First-principles data

| Crystal | Method | Remark | Result |
|---|---|---|---|
| HfSiO₄ (100)/ZnTe (110) heterojunction | r2SCAN+rVV10 with HSE06 band edges | - | valence-band edge of HfSiO₄ above that of ZnTe -3.90 eV; conduction-band edge of HfSiO₄ above that of ZnTe 1.35 eV |
| CdGeAs₂ (100)/PdSe (001) heterojunction | r2SCAN+rVV10 with HSE06 band edges | - | valence-band edge of CdGeAs₂ above that of PdSe 0.472 eV; conduction-band edge of CdGeAs₂ above that of PdSe 0.0181 eV |
| InTaO₄ (110)/Ba₃W₂O₉ (01-12) heterojunction | r2SCAN+rVV10 with HSE06 band edges | - | valence-band edge of InTaO₄ above that of Ba₃W₂O₉ 0.0105 eV; conduction-band edge of InTaO₄ above that of Ba₃W₂O₉ 0.446 eV |
| Pmn21 AgCd2GaS4(100) on P-62m CaAgAs(10-10) | r2SCAN+rVV10 with HSE06 band edges | - | valence-band edge of AgCd₂GaS₄ above that of CaAgAs -1.53 eV |
| P-43m Cu3VS4(100) on P-43m Cu3TaS4(100) | r2SCAN+rVV10 with HSE06 band edges | - | valence-band edge of Cu₃VS₄ above that of Cu₃TaS₄ 0.301 eV; conduction-band edge of Cu₃VS₄ above that of Cu₃TaS₄ -0.544 eV |
| InGaAs₂ (001) [zincblende (100)]/NdN (100) heterojunction | r2SCAN+rVV10 with HSE06 band edges | 4f levels left out | valence-band edge of InGaAs₂ above that of NdN 0.707 eV; conduction-band edge of InGaAs₂ above that of NdN 0.770 eV |
| Pnma LaLuO3(001) on Pnnm CaCl2(010) | r2SCAN+rVV10 with HSE06 band edges | - | valence-band edge of LaLuO₃ above that of CaCl₂ 0.672 eV; conduction-band edge of LaLuO₃ above that of CaCl₂ 0.183 eV |
| BAs (111)B/NaYS₂ (0001) heterojunction | r2SCAN+rVV10 with HSE06 band edges | - | valence-band edge of BAs above that of NaYS₂ 1.37 eV; conduction-band edge of BAs above that of NaYS₂ -0.0526 eV |
| AgGaSe₂ (110)/GeS (100) heterojunction | r2SCAN+rVV10 with HSE06 band edges | - | valence-band edge of AgGaSe₂ above that of GeS -0.427 eV; conduction-band edge of AgGaSe₂ above that of GeS -0.727 eV |
| hexagonal CuAlO₂ (11-20)/trigonal GeO₂ (10-10) heterojunction | r2SCAN+rVV10 with HSE06 band edges | - | valence-band edge of CuAlO₂ above that of GeO₂ 2.87 eV; conduction-band edge of CuAlO₂ above that of GeO₂ 0.941 eV |
| P63/m Ca5P3O12F(0001) on R-3c Al2O3(0001) | r2SCAN+rVV10 with HSE06 band edges | - | valence-band edge of Ca₅P₃O₁₂F above that of Al₂O₃ -1.41 eV; conduction-band edge of Ca₅P₃O₁₂F above that of Al₂O₃ -2.06 eV |
| AlSb (110)/MgCl₂ (0001) heterojunction | r2SCAN+rVV10 with HSE06 band edges | - | valence-band edge of AlSb above that of MgCl₂ 3.90 eV; conduction-band edge of AlSb above that of MgCl₂ -1.55 eV |
| P63/mmc SrAgP(0001) on R-3 ZnGeO3(0001) | r2SCAN+rVV10 with HSE06 band edges | - | valence-band edge of SrAgP above that of ZnGeO₃ 4.69 eV; conduction-band edge of SrAgP above that of ZnGeO₃ 1.17 eV |
| PtF₄ (110)/Si (111) heterojunction | r2SCAN+rVV10 with HSE06 band edges | - | valence-band edge of PtF₄ above that of Si -1.25 eV; conduction-band edge of PtF₄ above that of Si 0.933 eV |
| BaS (100)/NaRhO₂ (10-14) heterojunction | r2SCAN+rVV10 with HSE06 band edges | - | valence-band edge of BaS above that of NaRhO₂ -0.529 eV; conduction-band edge of BaS above that of NaRhO₂ -0.711 eV |
| BiTaO₄ (110)/MgSiN₂ (100) heterojunction | r2SCAN+rVV10 with HSE06 band edges | - | valence-band edge of BiTaO₄ above that of MgSiN₂ -1.61 eV; conduction-band edge of BiTaO₄ above that of MgSiN₂ -2.99 eV |